Computed values

crystal, space group, theory, mean atomic volume [Å^3/atom]
TiPd2Zn, "P4/mmm, No. 123", optB86b-vdW, 14.9